Relaxed structures from a DFT study of CH3OH adsorbed on Rh(211) precovered with 1.7 hfac per nm²

They can include metastable forms and reference structures, such as a clean host or a free molecule. Learned potentials proposed many of the starting structures, and made any amorphous part.

A slab (C16F18H7O7Rh120), relaxed in rev-vdW-DF2 with the first 60 atoms held:
168
Lattice="13.4753 0 0 -2.6951 13.2031 0 0 0 27.5" pbc="T T F"
Rh 6.738 0 6
Rh -0.27 1.32 6
Rh 6.199 2.641 6
Rh -0.808 3.961 6
Rh 5.66 5.281 6
Rh -1.347 6.601 6
Rh 5.121 7.922 6
Rh -1.887 9.242 6
Rh 4.582 10.562 6
Rh -2.426 11.883 6
Rh 2.156 0.44 6.778
Rh 8.624 1.76 6.778
Rh 1.617 3.081 6.778
Rh 8.085 4.401 6.778
Rh 1.078 5.721 6.778
Rh 7.546 7.042 6.778
Rh 0.539 8.362 6.778
Rh 7.007 9.682 6.778
Rh 0 11.002 6.778
Rh 6.468 12.323 6.778
Rh 11.05 0.88 7.556
Rh 4.043 2.2 7.556
Rh 10.511 3.521 7.556
Rh 3.504 4.841 7.556
Rh 9.972 6.161 7.556
Rh 2.965 7.482 7.556
Rh 9.433 8.802 7.556
Rh 2.426 10.122 7.556
Rh 8.894 11.443 7.556
Rh 1.887 12.763 7.556
Rh 0 0 8.334
Rh 6.468 1.32 8.334
Rh -0.539 2.641 8.334
Rh 5.929 3.961 8.334
Rh -1.078 5.281 8.334
Rh 5.39 6.601 8.334
Rh -1.617 7.922 8.334
Rh 4.851 9.242 8.334
Rh -2.156 10.562 8.334
Rh 4.312 11.883 8.334
Rh 8.894 0.44 9.112
Rh 1.887 1.76 9.112
Rh 8.355 3.081 9.112
Rh 1.347 4.401 9.112
Rh 7.816 5.721 9.112
Rh 0.808 7.042 9.112
Rh 7.277 8.362 9.112
Rh 0.27 9.682 9.112
Rh 6.738 11.002 9.112
Rh -0.269 12.323 9.112
Rh 4.312 0.88 9.89
Rh 10.78 2.2 9.89
Rh 3.773 3.521 9.89
Rh 10.241 4.841 9.89
Rh 3.234 6.161 9.89
Rh 9.702 7.482 9.89
Rh 2.695 8.802 9.89
Rh 9.163 10.122 9.89
Rh 2.156 11.443 9.89
Rh 8.624 12.763 9.89
Rh 5.64 5.282 10.646
Rh 12.107 6.595 10.646
Rh 11.571 9.242 10.642
Rh 13.194 1.312 10.656
Rh 6.172 2.635 10.65
Rh 12.652 3.954 10.655
Rh 5.102 7.925 10.652
Rh 4.56 10.562 10.656
Rh 11.029 11.883 10.651
Rh 4.023 13.196 10.651
Rh 2.137 0.419 11.435
Rh 8.599 1.758 11.401
Rh 1.605 3.062 11.391
Rh 8.056 4.397 11.401
Rh 1.057 5.717 11.397
Rh 7.528 7.041 11.388
Rh 0.507 8.366 11.429
Rh 6.982 9.685 11.4
Rh -0.025 10.996 11.419
Rh 6.451 12.321 11.392
Rh 11.058 0.891 12.186
Rh 4.047 2.203 12.227
Rh 10.515 3.525 12.201
Rh 3.508 4.84 12.177
Rh 9.969 6.151 12.225
Rh 2.97 7.488 12.205
Rh 9.432 8.806 12.179
Rh 2.413 10.103 12.235
Rh 8.896 11.463 12.235
Rh 1.869 12.754 12.186
Rh 0.013 0 13.029
Rh 6.471 1.319 13.02
Rh -0.526 2.63 13.017
Rh 5.92 3.972 13.009
Rh -1.066 5.263 13.03
Rh 5.401 6.616 13.014
Rh 11.85 7.905 12.983
Rh 4.858 9.252 13.031
Rh 11.31 10.579 12.981
Rh 4.331 11.885 13.013
Rh 8.856 0.422 13.68
Rh 1.911 1.751 13.704
Rh 8.301 3.101 13.681
Rh 1.314 4.37 13.679
Rh 7.803 5.749 13.689
Rh 0.767 7.028 13.68
Rh 7.257 8.365 13.691
Rh 6.752 11.011 13.704
Rh 0.21 9.655 13.752
Rh -0.298 12.268 13.895
Rh 9.702 7.479 14.439
Rh 9.124 10.13 14.449
Rh 2.178 11.446 14.449
Rh 4.306 0.871 14.457
Rh 10.687 2.196 14.455
Rh 3.74 3.533 14.477
Rh 10.192 4.849 14.461
Rh 3.177 6.121 14.452
Rh 2.687 8.764 14.465
Rh 8.57 12.786 14.505
O -0.606 10.007 15.639
H 11.38 9.41 15.853
C -0.207 11.308 15.879
O 10.427 9.031 15.958
O 4.216 4.243 16.296
C 3.962 5.548 16.328
C 1.233 11.304 16.324
O 11.579 0.348 16.35
O 4.488 0.494 16.396
C 11.356 1.656 16.368
F 0.222 2.113 16.432
C 9.957 2.117 16.479
O 9.803 4.539 16.489
F 6.318 5.899 16.484
C 2.556 5.954 16.526
O 2.386 8.376 16.499
F 11.027 11.866 16.519
C 2.104 12.421 16.518
H 9.279 1.289 16.718
F 5.061 7.67 16.703
H 1.916 5.101 16.777
H 1.533 10.366 16.805
F 4.402 12.995 16.809
C 9.479 3.404 16.92
F 12.378 3.777 16.918
C 5.126 6.343 16.943
F -0.358 6.949 16.906
C 2.008 7.227 16.872
C -1.15 11.968 16.891
C 12.518 2.433 17.004
F 1.827 0.053 17.117
F 3.843 10.93 17.267
C 3.41 12.21 17.298
F 7.194 3.003 17.389
H 9.075 8.461 17.411
C 10.092 8.865 17.369
C 0.713 7.203 17.718
H 10.802 8.158 17.818
H 10.141 9.839 17.87
C 8.354 3.38 17.982
F -1.047 11.313 18.092
F 12.602 2.119 18.32
F 5.122 6.174 18.289
F 0.497 8.381 18.323
F 8.177 4.583 18.543
F 3.23 12.55 18.596
F 0.74 6.237 18.66
F 8.63 2.487 18.96

A slab (C16F18H7O7Rh120), relaxed in rev-vdW-DF2 with the first 60 atoms held:
168
Lattice="13.4753 0 0 -2.6951 13.2031 0 0 0 27.5" pbc="T T F"
Rh 6.738 0 6
Rh -0.27 1.32 6
Rh 6.199 2.641 6
Rh -0.808 3.961 6
Rh 5.66 5.281 6
Rh -1.347 6.601 6
Rh 5.121 7.922 6
Rh -1.887 9.242 6
Rh 4.582 10.562 6
Rh -2.426 11.883 6
Rh 2.156 0.44 6.778
Rh 8.624 1.76 6.778
Rh 1.617 3.081 6.778
Rh 8.085 4.401 6.778
Rh 1.078 5.721 6.778
Rh 7.546 7.042 6.778
Rh 0.539 8.362 6.778
Rh 7.007 9.682 6.778
Rh 0 11.002 6.778
Rh 6.468 12.323 6.778
Rh 11.05 0.88 7.556
Rh 4.043 2.2 7.556
Rh 10.511 3.521 7.556
Rh 3.504 4.841 7.556
Rh 9.972 6.161 7.556
Rh 2.965 7.482 7.556
Rh 9.433 8.802 7.556
Rh 2.426 10.122 7.556
Rh 8.894 11.443 7.556
Rh 1.887 12.763 7.556
Rh 0 0 8.334
Rh 6.468 1.32 8.334
Rh -0.539 2.641 8.334
Rh 5.929 3.961 8.334
Rh -1.078 5.281 8.334
Rh 5.39 6.601 8.334
Rh -1.617 7.922 8.334
Rh 4.851 9.242 8.334
Rh -2.156 10.562 8.334
Rh 4.312 11.883 8.334
Rh 8.894 0.44 9.112
Rh 1.887 1.76 9.112
Rh 8.355 3.081 9.112
Rh 1.347 4.401 9.112
Rh 7.816 5.721 9.112
Rh 0.808 7.042 9.112
Rh 7.277 8.362 9.112
Rh 0.27 9.682 9.112
Rh 6.738 11.002 9.112
Rh -0.269 12.323 9.112
Rh 4.312 0.88 9.89
Rh 10.78 2.2 9.89
Rh 3.773 3.521 9.89
Rh 10.241 4.841 9.89
Rh 3.234 6.161 9.89
Rh 9.702 7.482 9.89
Rh 2.695 8.802 9.89
Rh 9.163 10.122 9.89
Rh 2.156 11.443 9.89
Rh 8.624 12.763 9.89
Rh 6.183 2.638 10.645
Rh 12.64 3.956 10.646
Rh 12.109 6.602 10.645
Rh 13.185 1.312 10.652
Rh 5.642 5.279 10.655
Rh 5.094 7.918 10.653
Rh 11.569 9.243 10.654
Rh 4.558 10.559 10.654
Rh 11.021 11.877 10.662
Rh 4.025 13.196 10.652
Rh 2.133 0.435 11.389
Rh 8.6 1.749 11.418
Rh 1.587 3.077 11.397
Rh 8.071 4.394 11.388
Rh 1.05 5.713 11.401
Rh 7.523 7.04 11.396
Rh 0.525 8.36 11.389
Rh 6.98 9.679 11.401
Rh -0.026 11.001 11.398
Rh 6.445 12.324 11.425
Rh 11.049 0.869 12.195
Rh 4.044 2.207 12.173
Rh 10.518 3.525 12.22
Rh 3.51 4.831 12.21
Rh 9.978 6.164 12.177
Rh 2.966 7.457 12.219
Rh 9.438 8.807 12.215
Rh 2.421 10.143 12.22
Rh 1.887 12.78 12.217
Rh 8.896 11.43 12.251
Rh 6.47 1.33 12.998
Rh -0.53 2.644 13.013
Rh 5.945 3.956 13.014
Rh 12.393 5.291 13.006
Rh 5.401 6.592 13.028
Rh -1.601 7.934 13.009
Rh 4.836 9.235 13.024
Rh -2.146 10.567 13.038
Rh 4.319 11.884 13.019
Rh -2.683 13.2 13.028
Rh 1.85 1.75 13.674
Rh 8.374 3.106 13.691
Rh 1.31 4.411 13.688
Rh 7.785 5.705 13.679
Rh 0.793 7.043 13.692
Rh 7.229 8.358 13.689
Rh 0.256 9.677 13.691
Rh 6.706 10.963 13.689
Rh -0.272 12.329 13.693
Rh 8.865 0.45 13.758
Rh 4.261 0.897 14.442
Rh 10.792 2.204 14.445
Rh 2.636 8.792 14.422
Rh 3.718 3.485 14.476
Rh 10.208 4.853 14.468
Rh 3.211 6.162 14.468
Rh 9.662 7.453 14.457
Rh 9.117 10.091 14.479
Rh 2.13 11.43 14.465
Rh 8.566 12.746 14.518
O 8.372 0.313 15.821
O 10.727 5.548 16.281
C 10.49 6.854 16.309
C 11.483 0.546 16.421
O 4.55 1.48 16.366
O 11.141 1.823 16.374
C 4.425 2.816 16.359
F 6.802 2.976 16.499
C 3.07 3.373 16.518
O 3.021 5.805 16.521
F -0.625 7.175 16.49
C 9.092 7.295 16.51
O 8.906 9.709 16.545
C 7.82 12.648 16.532
F 0.32 1.131 16.58
O 2.138 11.798 16.609
C 6.401 12.908 16.635
F 5.683 4.84 16.737
F 11.613 8.967 16.665
H 2.342 2.591 16.766
H 8.445 6.455 16.791
H 2.321 12.751 16.774
C 11.66 7.639 16.924
C 5.652 3.507 16.967
C 2.669 4.685 16.968
C 8.647 8.567 17.006
H 0.08 12.007 17.031
F 10.584 12.252 17.016
C 12.84 0.328 17.108
H 8.172 11.788 17.111
H 0.782 10.36 17.18
C 0.953 11.427 17.365
F 0.396 4.299 17.515
F 5.293 11.057 17.608
F 6.404 8.254 17.708
C 5.648 12.341 17.863
C 1.571 4.707 18.059
F 4.53 13.045 18.115
C 7.649 8.523 18.184
F 5.647 3.332 18.315
F 11.638 7.496 18.275
F 12.748 0.628 18.426
H 1.147 11.599 18.432
F 1.401 5.931 18.573
F 7.609 9.695 18.839
F 6.416 12.357 18.969
F 1.875 3.855 19.067
F 7.969 7.553 19.067

A slab (C16F18H7O7Rh120), relaxed in rev-vdW-DF2 with the first 60 atoms held:
168
Lattice="13.4753 0 0 -2.6951 13.2031 0 0 0 27.5" pbc="T T F"
Rh 6.738 0 6
Rh -0.27 1.32 6
Rh 6.199 2.641 6
Rh -0.808 3.961 6
Rh 5.66 5.281 6
Rh -1.347 6.601 6
Rh 5.121 7.922 6
Rh -1.887 9.242 6
Rh 4.582 10.562 6
Rh -2.426 11.883 6
Rh 2.156 0.44 6.778
Rh 8.624 1.76 6.778
Rh 1.617 3.081 6.778
Rh 8.085 4.401 6.778
Rh 1.078 5.721 6.778
Rh 7.546 7.042 6.778
Rh 0.539 8.362 6.778
Rh 7.007 9.682 6.778
Rh 0 11.002 6.778
Rh 6.468 12.323 6.778
Rh 11.05 0.88 7.556
Rh 4.043 2.2 7.556
Rh 10.511 3.521 7.556
Rh 3.504 4.841 7.556
Rh 9.972 6.161 7.556
Rh 2.965 7.482 7.556
Rh 9.433 8.802 7.556
Rh 2.426 10.122 7.556
Rh 8.894 11.443 7.556
Rh 1.887 12.763 7.556
Rh 0 0 8.334
Rh 6.468 1.32 8.334
Rh -0.539 2.641 8.334
Rh 5.929 3.961 8.334
Rh -1.078 5.281 8.334
Rh 5.39 6.601 8.334
Rh -1.617 7.922 8.334
Rh 4.851 9.242 8.334
Rh -2.156 10.562 8.334
Rh 4.312 11.883 8.334
Rh 8.894 0.44 9.112
Rh 1.887 1.76 9.112
Rh 8.355 3.081 9.112
Rh 1.347 4.401 9.112
Rh 7.816 5.721 9.112
Rh 0.808 7.042 9.112
Rh 7.277 8.362 9.112
Rh 0.27 9.682 9.112
Rh 6.738 11.002 9.112
Rh -0.269 12.323 9.112
Rh 4.312 0.88 9.89
Rh 10.78 2.2 9.89
Rh 3.773 3.521 9.89
Rh 10.241 4.841 9.89
Rh 3.234 6.161 9.89
Rh 9.702 7.482 9.89
Rh 2.695 8.802 9.89
Rh 9.163 10.122 9.89
Rh 2.156 11.443 9.89
Rh 8.624 12.763 9.89
Rh 6.181 2.637 10.647
Rh 12.641 3.954 10.646
Rh 5.643 5.278 10.649
Rh 12.108 6.602 10.646
Rh 13.186 1.312 10.653
Rh 5.095 7.918 10.65
Rh 11.57 9.243 10.655
Rh 4.558 10.562 10.652
Rh 11.022 11.877 10.664
Rh 4.022 13.195 10.653
Rh 2.132 0.434 11.391
Rh 8.597 1.751 11.414
Rh 1.588 3.075 11.4
Rh 8.071 4.394 11.387
Rh 1.049 5.713 11.4
Rh 7.524 7.041 11.393
Rh 0.523 8.357 11.388
Rh 6.979 9.68 11.403
Rh -0.023 11.002 11.4
Rh 6.444 12.324 11.424
Rh 11.048 0.865 12.195
Rh 4.044 2.209 12.181
Rh 10.518 3.524 12.22
Rh 3.508 4.838 12.199
Rh 9.976 6.163 12.177
Rh 2.962 7.461 12.22
Rh 9.438 8.807 12.217
Rh 2.429 10.103 12.212
Rh 1.888 12.783 12.214
Rh 8.899 11.428 12.252
Rh 6.463 1.329 13.005
Rh -0.53 2.639 13.014
Rh 5.942 3.96 13.011
Rh -1.081 5.292 13.006
Rh 5.407 6.596 13.018
Rh -1.601 7.934 13.011
Rh 4.838 9.237 13.017
Rh -2.14 10.566 13.036
Rh 4.314 11.884 13.023
Rh -2.687 13.197 13.033
Rh 8.866 0.456 13.744
Rh 1.856 1.744 13.683
Rh 8.369 3.108 13.688
Rh 1.304 4.407 13.688
Rh 7.785 5.709 13.677
Rh 0.795 7.04 13.689
Rh 7.233 8.357 13.689
Rh 0.259 9.683 13.69
Rh 6.706 10.964 13.688
Rh -0.264 12.338 13.703
Rh 10.789 2.204 14.444
Rh 3.228 6.145 14.433
Rh 2.111 11.428 14.419
Rh 4.278 0.88 14.493
Rh 3.716 3.498 14.463
Rh 10.206 4.853 14.465
Rh 9.664 7.455 14.461
Rh 2.653 8.81 14.475
Rh 9.115 10.09 14.481
Rh 8.558 12.746 14.52
O 8.354 0.315 15.803
O 4.7 1.614 16.323
C 4.521 2.933 16.32
O 10.707 5.53 16.288
C 10.489 6.839 16.311
C 11.398 0.564 16.441
O 11.007 1.826 16.391
F -0.621 7.166 16.412
F 6.895 3.127 16.485
O 3.104 5.861 16.523
C 9.102 7.315 16.503
C 7.786 12.631 16.547
C 6.353 12.783 16.543
F 0.208 1.244 16.599
C 3.144 3.43 16.561
F 5.766 4.993 16.599
O 2.787 8.581 16.61
O 8.931 9.726 16.556
F 11.615 8.943 16.698
H 8.434 6.494 16.795
H 2.747 7.621 16.85
H 2.466 2.62 16.853
C 5.736 3.674 16.904
C 2.689 4.728 16.935
C 11.675 7.607 16.909
F 10.559 12.341 17.019
C 12.767 0.397 17.122
C 8.727 8.595 17.056
H 8.163 11.77 17.105
F 0.344 4.43 17.205
F 5.636 10.604 17.155
H 2.189 10.421 17.298
H 0.907 9.161 17.362
C 1.975 9.367 17.515
C 5.547 11.909 17.534
F 4.249 12.246 17.548
C 1.468 4.769 17.88
F 6.692 8.063 18.157
F 5.71 3.579 18.259
F 11.713 7.416 18.253
F 12.663 0.683 18.443
F 1.297 6.007 18.39
C 7.941 8.548 18.385
H 2.269 9.136 18.548
F 6.03 12.014 18.789
F 1.608 3.907 18.909
F 7.835 9.759 18.948
F 8.546 7.72 19.265

A slab (C16F18H7O7Rh120), relaxed in rev-vdW-DF2 with the first 60 atoms held:
168
Lattice="13.4753 0 0 -2.6951 13.2031 0 0 0 27.5" pbc="T T F"
Rh 6.738 0 6
Rh -0.27 1.32 6
Rh 6.199 2.641 6
Rh -0.808 3.961 6
Rh 5.66 5.281 6
Rh -1.347 6.601 6
Rh 5.121 7.922 6
Rh -1.887 9.242 6
Rh 4.582 10.562 6
Rh -2.426 11.883 6
Rh 2.156 0.44 6.778
Rh 8.624 1.76 6.778
Rh 1.617 3.081 6.778
Rh 8.085 4.401 6.778
Rh 1.078 5.721 6.778
Rh 7.546 7.042 6.778
Rh 0.539 8.362 6.778
Rh 7.007 9.682 6.778
Rh 0 11.002 6.778
Rh 6.468 12.323 6.778
Rh 11.05 0.88 7.556
Rh 4.043 2.2 7.556
Rh 10.511 3.521 7.556
Rh 3.504 4.841 7.556
Rh 9.972 6.161 7.556
Rh 2.965 7.482 7.556
Rh 9.433 8.802 7.556
Rh 2.426 10.122 7.556
Rh 8.894 11.443 7.556
Rh 1.887 12.763 7.556
Rh 0 0 8.334
Rh 6.468 1.32 8.334
Rh -0.539 2.641 8.334
Rh 5.929 3.961 8.334
Rh -1.078 5.281 8.334
Rh 5.39 6.601 8.334
Rh -1.617 7.922 8.334
Rh 4.851 9.242 8.334
Rh -2.156 10.562 8.334
Rh 4.312 11.883 8.334
Rh 8.894 0.44 9.112
Rh 1.887 1.76 9.112
Rh 8.355 3.081 9.112
Rh 1.347 4.401 9.112
Rh 7.816 5.721 9.112
Rh 0.808 7.042 9.112
Rh 7.277 8.362 9.112
Rh 0.27 9.682 9.112
Rh 6.738 11.002 9.112
Rh -0.269 12.323 9.112
Rh 4.312 0.88 9.89
Rh 10.78 2.2 9.89
Rh 3.773 3.521 9.89
Rh 10.241 4.841 9.89
Rh 3.234 6.161 9.89
Rh 9.702 7.482 9.89
Rh 2.695 8.802 9.89
Rh 9.163 10.122 9.89
Rh 2.156 11.443 9.89
Rh 8.624 12.763 9.89
Rh 6.183 2.636 10.647
Rh 12.641 3.954 10.644
Rh 12.108 6.602 10.644
Rh 13.186 1.312 10.651
Rh 5.644 5.278 10.65
Rh 5.095 7.918 10.653
Rh 11.569 9.243 10.654
Rh 4.558 10.562 10.654
Rh 11.022 11.877 10.662
Rh 4.023 13.195 10.655
Rh 2.134 0.434 11.389
Rh 8.598 1.747 11.421
Rh 1.589 3.074 11.399
Rh 8.071 4.394 11.388
Rh 1.049 5.712 11.399
Rh 7.524 7.041 11.395
Rh 0.522 8.357 11.388
Rh 6.978 9.68 11.404
Rh -0.023 11.001 11.399
Rh 6.444 12.323 11.426
Rh 11.048 0.869 12.194
Rh 4.047 2.208 12.181
Rh 10.518 3.526 12.218
Rh 3.509 4.837 12.2
Rh 9.975 6.164 12.177
Rh 2.963 7.459 12.222
Rh 9.436 8.809 12.218
Rh 2.429 10.101 12.213
Rh 1.89 12.781 12.213
Rh 8.897 11.431 12.253
Rh 6.465 1.328 13.007
Rh -0.528 2.64 13.01
Rh 5.945 3.96 13.012
Rh 12.393 5.29 13.003
Rh 5.407 6.596 13.021
Rh -1.604 7.933 13.006
Rh 4.834 9.235 13.025
Rh -2.143 10.568 13.032
Rh 4.314 11.881 13.028
Rh -2.682 13.199 13.024
Rh 1.858 1.743 13.682
Rh 8.373 3.106 13.69
Rh 1.305 4.405 13.685
Rh 7.787 5.71 13.68
Rh 0.787 7.034 13.685
Rh 7.232 8.36 13.692
Rh 0.251 9.685 13.686
Rh 6.706 10.965 13.691
Rh -0.263 12.338 13.701
Rh 8.865 0.448 13.761
Rh 10.791 2.208 14.439
Rh 3.224 6.14 14.435
Rh 2.108 11.424 14.419
Rh 4.283 0.877 14.491
Rh 3.72 3.494 14.462
Rh 10.207 4.856 14.466
Rh 9.667 7.46 14.463
Rh 2.628 8.802 14.468
Rh 9.117 10.095 14.479
Rh 8.574 12.752 14.515
O 8.394 0.322 15.834
O 4.733 1.615 16.312
C 4.533 2.93 16.316
O 10.729 5.54 16.282
C 10.524 6.85 16.301
C 11.511 0.58 16.414
O 11.159 1.853 16.367
F -0.582 7.151 16.385
F 6.905 3.163 16.489
O 3.057 5.832 16.523
C 9.144 7.342 16.515
C 7.857 12.677 16.533
F 0.34 1.193 16.555
C 3.149 3.402 16.561
F 5.742 5.009 16.616
O 2.479 8.514 16.598
F -1.802 8.947 16.637
O 8.98 9.754 16.555
C 6.438 12.943 16.651
H 2.488 2.578 16.85
H 8.476 6.529 16.829
H 2.539 7.543 16.79
C 5.735 3.686 16.91
C 2.661 4.687 16.928
C 11.724 7.618 16.877
F 10.634 12.303 16.973
C 12.879 0.37 17.084
F 0.311 4.394 17.14
C 8.801 8.628 17.076
H 4.472 8.932 17.139
H 8.214 11.823 17.117
H 3.292 10.284 17.245
C 3.447 9.212 17.418
C 1.423 4.7 17.852
C 5.744 12.444 17.94
F 5.811 11.084 17.982
F 4.456 12.8 17.99
F 11.761 7.453 18.224
F 6.757 8.296 18.235
F 5.708 3.58 18.265
F 12.793 0.657 18.406
F 1.25 5.917 18.405
C 8.069 8.611 18.435
H 3.258 8.975 18.475
F 1.538 3.796 18.848
F 8.129 9.801 19.049
F 6.372 12.922 19.034
F 8.588 7.677 19.256

A slab (C15F18H3O6Rh120), relaxed in rev-vdW-DF2 with the first 60 atoms held:
162
Lattice="13.4753 0 0 -2.6951 13.2031 0 0 0 27.5" pbc="T T F"
Rh 6.738 0 6
Rh -0.27 1.32 6
Rh 6.199 2.641 6
Rh -0.808 3.961 6
Rh 5.66 5.281 6
Rh -1.347 6.601 6
Rh 5.121 7.922 6
Rh -1.887 9.242 6
Rh 4.582 10.562 6
Rh -2.426 11.883 6
Rh 2.156 0.44 6.778
Rh 8.624 1.76 6.778
Rh 1.617 3.081 6.778
Rh 8.085 4.401 6.778
Rh 1.078 5.721 6.778
Rh 7.546 7.042 6.778
Rh 0.539 8.362 6.778
Rh 7.007 9.682 6.778
Rh 0 11.002 6.778
Rh 6.468 12.323 6.778
Rh 11.05 0.88 7.556
Rh 4.043 2.2 7.556
Rh 10.511 3.521 7.556
Rh 3.504 4.841 7.556
Rh 9.972 6.161 7.556
Rh 2.965 7.482 7.556
Rh 9.433 8.802 7.556
Rh 2.426 10.122 7.556
Rh 8.894 11.443 7.556
Rh 1.887 12.763 7.556
Rh 0 0 8.334
Rh 6.468 1.32 8.334
Rh -0.539 2.641 8.334
Rh 5.929 3.961 8.334
Rh -1.078 5.281 8.334
Rh 5.39 6.601 8.334
Rh -1.617 7.922 8.334
Rh 4.851 9.242 8.334
Rh -2.156 10.562 8.334
Rh 4.312 11.883 8.334
Rh 8.894 0.44 9.112
Rh 1.887 1.76 9.112
Rh 8.355 3.081 9.112
Rh 1.347 4.401 9.112
Rh 7.816 5.721 9.112
Rh 0.808 7.042 9.112
Rh 7.277 8.362 9.112
Rh 0.27 9.682 9.112
Rh 6.738 11.002 9.112
Rh -0.269 12.323 9.112
Rh 4.312 0.88 9.89
Rh 10.78 2.2 9.89
Rh 3.773 3.521 9.89
Rh 10.241 4.841 9.89
Rh 3.234 6.161 9.89
Rh 9.702 7.482 9.89
Rh 2.695 8.802 9.89
Rh 9.163 10.122 9.89
Rh 2.156 11.443 9.89
Rh 8.624 12.763 9.89
Rh 6.182 2.637 10.647
Rh 12.641 3.954 10.646
Rh 12.107 6.601 10.646
Rh 4.563 10.561 10.649
Rh 13.185 1.312 10.653
Rh 5.642 5.279 10.652
Rh 5.095 7.918 10.653
Rh 11.568 9.243 10.654
Rh 11.021 11.878 10.663
Rh 4.024 13.196 10.653
Rh 2.131 0.436 11.392
Rh 8.598 1.751 11.415
Rh 1.588 3.075 11.401
Rh 8.072 4.395 11.388
Rh 1.048 5.711 11.4
Rh 7.522 7.041 11.395
Rh 0.521 8.356 11.387
Rh 6.98 9.679 11.401
Rh -0.027 11.004 11.398
Rh 6.445 12.323 11.424
Rh 11.048 0.864 12.196
Rh 4.043 2.209 12.178
Rh 10.518 3.523 12.22
Rh 3.509 4.835 12.206
Rh 9.975 6.163 12.178
Rh 2.966 7.45 12.214
Rh 9.436 8.805 12.218
Rh 2.426 10.121 12.183
Rh 1.887 12.789 12.212
Rh 8.897 11.427 12.251
Rh 6.463 1.33 13.005
Rh -0.528 2.64 13.015
Rh 5.945 3.96 13.011
Rh 12.392 5.289 13.005
Rh 5.4 6.594 13.028
Rh -1.601 7.933 13.006
Rh 4.835 9.236 13.023
Rh -2.143 10.568 13.033
Rh 4.312 11.883 13.022
Rh -2.687 13.197 13.032
Rh 8.866 0.455 13.744
Rh 1.857 1.742 13.683
Rh 8.368 3.108 13.689
Rh 1.308 4.411 13.689
Rh 7.785 5.71 13.679
Rh 0.794 7.047 13.691
Rh 7.231 8.356 13.691
Rh 0.259 9.683 13.688
Rh 6.704 10.962 13.688
Rh -0.259 12.333 13.703
Rh 10.789 2.202 14.444
Rh 2.636 8.809 14.418
Rh 2.118 11.412 14.422
Rh 4.28 0.879 14.489
Rh 3.718 3.495 14.458
Rh 10.201 4.853 14.465
Rh 3.207 6.165 14.464
Rh 9.668 7.455 14.465
Rh 9.119 10.089 14.477
Rh 8.56 12.744 14.517
O 8.356 0.302 15.804
O 4.688 1.598 16.322
C 4.488 2.912 16.336
O 10.703 5.514 16.288
C 10.512 6.827 16.314
C 11.388 0.569 16.447
O 10.985 1.826 16.392
F -0.59 7.09 16.401
F 6.857 3.158 16.501
C 3.104 3.396 16.515
O 2.983 5.823 16.51
C 9.139 7.333 16.514
C 7.792 12.627 16.548
C 6.356 12.748 16.522
F 0.194 1.265 16.58
F 5.68 4.994 16.648
F -1.784 8.908 16.64
O 8.993 9.743 16.556
H 2.424 2.58 16.786
H 8.455 6.529 16.816
C 5.686 3.67 16.934
C 11.724 7.578 16.889
C 2.656 4.693 16.956
F 10.562 12.362 17.016
C 12.764 0.415 17.119
C 8.805 8.623 17.079
F 5.77 10.517 17.085
H 8.18 11.766 17.099
F 4.243 12.05 17.4
F 0.376 4.308 17.455
C 5.558 11.81 17.462
C 1.544 4.69 18.034
F 11.754 7.42 18.235
F 5.664 3.551 18.285
F 6.853 8.071 18.307
F 12.668 0.709 18.437
C 8.094 8.599 18.451
F 1.376 5.901 18.576
F 5.963 11.943 18.741
F 1.824 3.808 19.019
F 7.983 9.826 18.979
F 8.776 7.82 19.318
